DFT results

LAK on r2SCAN geometries predicts that a Zn atom (bonded to 6 O; 3.92 Å from the defect) at an O vacancy holding two H (charge 0; as two H on metals; the missing O was bonded to 3 In and 1 Ga; nearest metals Ga at 1.7 Å, In at 2.1 Å, In at 2.3 Å, In at 2.6 Å and Zn at 3.4 Å) in a-InGaZnO4 (remark: such values missed their lab check; a learned potential made the glass) has a ⁶⁷Zn quadrupolar coupling constant C_Q of 17.8 MHz.